Simulation summary

rev-vdW-DF2 run on OH-terminated α-cristobalite SiO2(101) with 4.9 single Si-OH groups per nm², band of the Mo-Cl stretch of Cl bonded to Mo (one mode per cell) at the reacting site after the step O-MoCl4* + BEt3 → O-MoEtCl3* + BEt2Cl (earlier: MoCl5 binds at O-H and loses Cl as HCl), computational cell 1.6 nm² in area (remark: the product may have lower forms) finished: mean length of the stretching bonds = 2.309 Å
rev-vdW-DF2 run on OH-terminated amorphous InGaZnO4 (6.9 OH nm⁻²), band of the Ga-O stretch of OH bonded to Ga (2 modes per cell) at the reacting site after the step O-GaMe2* + H2O → O-GaMe(OH)* + CH4 (earlier: GaMe3 binds at O-H and loses Me as CH4), computational cell 1.2 nm² in area (remark: one small patch, and a learned potential made the glass; the product may have lower forms) finished: mean length of the stretching bonds = 1.834 Å
r2SCAN+rVV10 run on β-Si3N4(0001) covered with NH2 (6.0 nm⁻²) and NH (6.0 nm⁻²), band of the symmetric N-H stretch of hydrogen-bonded NH2 bonded to Hf and Si (one mode per cell) at the reacting site after the step N-HfCl3* + N2H4 → N-HfCl2(NHNH2)* + HCl (earlier: HfCl4 binds at N-H and loses Cl as HCl), computational cell 1.5 nm² in area (remark: the product may have lower forms) finished: mean length of the stretching bonds = 1.023 Å, Cartesian force constant between the bond's two atoms (along the bond) = 37.3 eV/Å², hydrogen-bond length from H to N = 2.06 Å
rev-vdW-DF2 run on clean Si(100)-p(2×2) with buckled dimers, band of the Si-O stretch of O bonded to Mo and Si (one mode per cell) at the reacting site after the step MoO2Cl2 → MoO2Cl* + Cl*, computational cell 1.2 nm² in area (remark: the product may have lower forms) finished: mean length of the stretching bonds = 1.698 Å